Simulation summary

an NbOI2-type monolayer of NbOI2, uniform polarization reversal at fixed lattice, s is the path length over all atoms by r2SCAN+rVV10 (remark: not checked against measurements) -> energy relative to the start at s = 0.03 Å 1.3 meV per 8-atom cell, energy relative to the start at s = 0.08 Å 7.9 meV per 8-atom cell, energy relative to the start at s = 0.12 Å 11.2 meV per 8-atom cell, energy relative to the start at s = 0.17 Å 6.1 meV per 8-atom cell, energy relative to the start at s = 0.22 Å 3.4 meV per 8-atom cell
InGaZnO4 (P2/m, #10), complex of Al replacing Ga and Mg replacing Zn, Ga and Zn ordered in rows, charge 0, atom: Mg with 5 O at 1.97 to 2.20 Å, part of the defect by PBEsol ΔSCF on r2SCAN geometries (remark: such values missed their lab check, which had only other elements; the frozen core may make Mg's shifts 10 to 20% too large) -> ΔEB(Mg 2p) relative to Mg_Zn (q = 0) 0.03 eV
LiBi (P4/mmm) by RPBE (remark: not checked against measurements) -> Sharvin conductance per unit area through the (001) plane 0.457 ×10¹⁵ S/m², Sharvin conductance per unit area through the (100) plane 0.724 ×10¹⁵ S/m², Sharvin conductance per unit area through the (110) plane 0.821 ×10¹⁵ S/m², Sharvin conductance per unit area through the (101) plane 0.689 ×10¹⁵ S/m², Sharvin conductance per unit area through the (111) plane 0.799 ×10¹⁵ S/m², average Sharvin conductance per unit area over all plane orientations 0.721 ×10¹⁵ S/m²
low-cristobalite SiO2 (101) facet terminated by single silanols at 4.9/nm², C atom (in C7H11NZr; bonded to 3 H and N; one of 2 alike) of the adsorbed product of the step O-Zr(C5H5)(NMe2)2* + H → O-Zr(C5H5)(NMe2)* + HNMe2 (earlier: ZrCp(NMe2)3 binds at O-H and loses NMe2 as HNMe2), surface concentration Γ = 0.61 nm⁻² by PBEsol ΔSCF on r2SCAN+rVV10 geometries (remark: its lab check passed, but had no case like this; the product may have lower forms) -> BE(C 1s) relative to E_vac of the surface prior to adsorption (single-line experimental calibration) 290.40 eV
amorphous Al2O3 with 7.2 F per nm², reaction [C6H7N]* + MoO2Cl2 → [C6H7N]·MoO2Cl2 at a full inhibitor layer of aniline (bound by aniline → aniline*; 0.9 per nm²), 1.11 nm² cell by optB88-vdW//r2SCAN+rVV10 (remark: not checked against measurements; one patch of a glass that a learned potential made; the slab has a lower form) -> ΔE‡ relative to the separated reactants 0.44 eV, ΔE‡ (from the adsorbed state) 1.42 eV, reaction energy to the adsorbed products, relative to the separated reactants 0.43 eV, net reaction energy with reactants and products at infinite separation 1.55 eV
amorphous HfO2 with a surface OH density of 6.7 nm⁻², C atom (bonded to 2 H and 2 C; 0.3 Å above the adsorbate-free surface's top heavy atom) of intact adsorbed BuSH, surface concentration Γ = 0.84 nm⁻² by r2SCAN on r2SCAN+rVV10 geometries (remark: one small patch, and a learned potential made the glass) -> Bader effective charge of carbon in the ground state 0.07 e, Bader charge of C with the core hole (hole charge included) -1.07 e, adsorbate Bader electron gain in the core-hole state (overstates charge transfer) 0.10
the gas-phase dissociation CF3CH2CHF2⁻ (rearranged) → CF3CH2CHF + F⁻, parent molecule: 1,1,1,3,3-pentafluoropropane by ωB97M-V//ωB97X-D3(BJ) (remark: not checked against measurements; the ion is at best metastable) -> fragmentation energy at 0 K 1.35 eV
SnO2:Mo (P42/mnm, 4.17% of the Sn sublattice, [Mo] = 1.1×10²¹ cm⁻³), neutral dopants arranged periodically, fixed undoped r2SCAN cell, without spin-orbit interaction by DFT-r2SCAN (remark: not checked against measurements; dopant states pin the Fermi level, so the carrier count is an estimate) -> Fermi energy measured from the bottom of the conduction band 0.268 eV